Computed values

We ran DFT (r2SCAN) on substitutional yttrium on the zirconium site (YZr) in zirconium monocarbide in Fm-3m and found that its QTAIM atomic charge q(Y) is 1.76 e, its magnetic moment on the Y atom is 0 μ_B, its V_rel is 5.1 Å3 and its minimum Y-C distance is 2.43 Å. When Al on Y's site next to interstitial O in cubic Y2O3 in Ia-3 (charge 0, on the Y site with 6 O at 2.25 to 2.33 Å, atom: Y with 7 O at 2.23 to 2.46 Å, 2.5 Å from the defect) is calculated with DFT (r2SCAN), the Y Bader charge q (ground state) is 2.20 e and the Δq_Bader(Y) relative to the pristine bulk is 0.00 e. We ran DFT (r2SCAN) on an extra Y atom in amorphous TaC (relaxed from the largest voids, mean over sites) (remark: a learned potential made the glass) and found that its net Bader charge on Y in the relaxed resting position is 1.64 e, its volume assigned to yttrium at rest by Bader partitioning of the charge density is 13.1 Å3, its magnetic moment of Y at rest is 0 μ_B and its distance from Y to its nearest neighbor at rest is 2.34 Å. We ran DFT (r2SCAN) on substitutional yttrium on the tantalum site (YTa) in tantalum diboride in P6/mmm and found that its QTAIM atomic charge q(Y) is 1.50 e, its magnetic moment on the Y atom is 0 μ_B, its V_rel is 6.2 Å3, its minimum Y-B distance is 2.48 Å and its minimum Y-Ta distance is 3.11 Å.